First-principles data

formula; space group; system; method; remark; result
Sc3ZrSn2; P-4m2; Hf substituting for Zr, 1 in 4; vdW-DF2; -; density of states within about 0.4 eV of the Fermi level 0.877 states/eV per atom
trigonal Br₆GeRbSc; P312, No. 149; (112̄0) slab, 7.0 Å film; r2SCAN meta-GGA; doubtful: it includes the strain energy of another functional's geometry; surface energy 0.10 J/m2
V2W3C2N3; P3m1; O substituting for N (next to 6 W), 1 in 12; DFT (PBEsol); -; substitution energy 0.44 eV
monoclinic Al₂Sc₃Zn₉; C2/m, No. 12; -; r2SCAN+rVV10+SOC; -; density of states within about 0.4 eV of the Fermi level 0.410 states/eV per atom
Cu2MnSiS4; I-42m; (100) surface, 5.3 Å film; DFT (PBEsol); -; largest spin moment on one atom 3.847 μB
orthorhombic CuSnZr; Pnma, No. 62; (010) slab, 8.6 Å film; DFT-LDA; -; work function 4.18 eV
Ag2Cu; P3m1; Au substituting for Ag (site 6 of 6), 1 in 24; r2SCAN+rVV10; -; substitution energy -0.30 eV
monoclinic AlGa₅P₆Si₆; Cm, No. 8; -; r2SCAN+D4; -; "hole mass (harmonic mean over directions) 0.286 m_e; energy of mixing from AlSiP and GaSiP in the R3m structure -2.551 meV/atom"
tetragonal CaMgY₂; P4/mmm, No. 123; (110) slab, 5.3 Å film; HSE12s; -; calculated band gap 0.00 eV
trigonal Al₈YZr₃; P3m1, No. 156; Na(Zr) (next to 12 Al, 3 Y and 1 Zr), 1 in 9; DFT (PBEsol); -; "lattice constant a 5.311 Å; lattice constant c 8.872 Å; mean distance from the doped site to its 16 nearest neighbours 3.224 Å; change in volume per atom 0.769 %"
rhombohedral AuClRb₂; R3̄m, No. 166; (101̄0) slab, 6.8 Å film; optB88-vdW; -; ionization potential 4.45 eV
orthorhombic CaHf₂N₄Sc; Imma, No. 74; (110) slab, 11.4 Å film; DFT-LDA; doubtful: it includes the strain energy of another functional's geometry; surface energy 1.58 J/m2
triclinic Al₂As₄Ga₅Sb₃; P1, No. 1; Sb(Ga)⁰ (site 5 of 5), 42-atom cell, from the pure elements; HSE06 hybrid DFT; doubtful: it includes the strain energy of another functional's geometry; formation energy 2.27 eV
tetragonal BNbV; I4/mmm, No. 139; Va(B)⁰, 30-atom cell; r2SCAN meta-GGA; -; "mean outward shift of the defect site's first shell of neighbours 0.034 Å; largest shift of a host atom 0.067 Å"
orthorhombic AuMg₃Pd; Cmcm, No. 63; -; DFT (PBEsol); -; density of states within about 0.2 eV of the Fermi level 0.293 states/eV per atom
monoclinic Ge₂N₈Si₃Zr; Cc, No. 9; Si(Ge)⁰ (site 1 of 2), 28-atom cell; GW (G₀W₀@PBEsol); -; "calculated widest gap near the Fermi level 4.555 eV; calculated gap between filled and empty levels 4.555 eV"
tetragonal Ga₄GeSb₂Se; I4̄2m, No. 121; Sn(Sb), 1 in 10; SCAN+rVV10; -; calculated gap between filled and empty levels 0.000 eV
davemaoite (monocalcium silicate); Pm3̄m, No. 221; Au(Ca), 1 in 8; LDA (VWN); doubtful: the moment doesn't fit the electron count, so bands are partly filled on this k-mesh; "net spin moment of the cell 0.767 μB; largest spin moment on one atom 0.290 μB"
CdSnPSb; I212121; Bi substituting for Sn, 1 in 8; HSE06 hybrid DFT; -; calculated gap between filled and empty levels 0.000 eV
trigonal K₃Nb₂O₉Zr; P3̄m1, No. 164; Ta(Nb), 1 in 6; r2SCAN meta-GGA; -; "lattice constant a 5.739 Å; lattice constant c 7.034 Å; mean distance from the doped site to its 6 nearest neighbours 1.992 Å; change in volume per atom -0.028 %"
rhombohedral AlSiTe; R3̄m, No. 166; free-standing 2D crystal, 2 layers; DFT-LDA; -; ionization potential 4.75 eV
rhombohedral Co₂Si₃V; R3m, No. 160; Fe(Co) (next to 5 Si and 3 V), 1 in 8; v2-sregTM; -; density of states within about 0.4 eV of the Fermi level 0.566 states/eV per atom
tetragonal MgMnSn; P4/nmm, No. 129; As(Sn), 1 in 8; r2SCAN meta-GGA; -; "lattice constant a 4.274 Å; lattice constant c 6.827 Å; mean distance from the doped site to its 9 nearest neighbours 2.850 Å; change in volume per atom -1.920 %"
triclinic MoSe₈Ta₂W; P1, No. 1; S(Se) (site 7 of 8), 1 in 16; PET-MAD-S 1.6 (machine-learned potential); doubtful: it includes the strain energy of another functional's geometry; substitution energy -0.40 eV